Q: What does r2SCAN+rVV10 give for InS (P-3m1)?
A: The ΔE_f is -0.69 eV per atom.
Experiment gives InS (Pnnm) a formation enthalpy of -138.1 kJ/mol (298.15 K).

Q: What does DFT (r2SCAN) give for BiSbSiO₆ (P312)?
A: The cell volume per atom is 12.2 Å3/atom.

Q: What does DFT (r2SCAN) give for NbMoAs₂S₄ (P2₁/m)?
A: The cell volume per atom is 20.8 Å3/atom.

Q: What does r2SCAN+rVV10 give for Ca8Cd7As6Se6 (Pm)?
A: The total magnetic moment per atom is 0.00 Bohr magnetons per atom.

Task: estimate the DFT (r2SCAN) result for BeAl2GeO6 (Pna21).
Answer: computed direct gap E_g^dir 5.28 eV

Q: What does DFT (r2SCAN) give for α-MoSi₂ (110) (I4/mmm)?
A: The E_vac − E_F is 4.09 eV.
Measurements on MoSi2 (I4/mmm) find a work function of 4.73 eV.

Q: What does DFT (r2SCAN) give for Ag3Ta4O12 (Im-3)?
A: The shear modulus of elasticity is 94 GPa and the E-modulus is 244 GPa.

Q: What does DFT (r2SCAN) give for YOCl (Pmmn)?
A: The calculated density is 3.44 g/cm3, the E_hull (compound itself excluded from the hull) is 70 meV/atom and the cohesive energy per atom is 6.12 eV per atom.

Q: What does DFT (r2SCAN) give for NaInSi₂O₆ clinopyroxene (11-1)?
A: The ionization potential (IP) is 6.49 eV.

Task: estimate the r2SCAN+rVV10 result for Ni₃Ga₅GeSe₁₂ (Cm) (remark: the magnetic order is undecided).
Answer: total magnetic moment per atom 0.05 Bohr magnetons per atom

Q: What does DFT (r2SCAN) give for the (130) surface of TaW2CoB3 (Cmcm)?
A: The E_vac − E_F is 4.78 eV.

Q: What does hybrid DFT (HSE06) give for SbAsS3 (Pnma)?
A: The computed direct gap E_g^dir is 2.02 eV.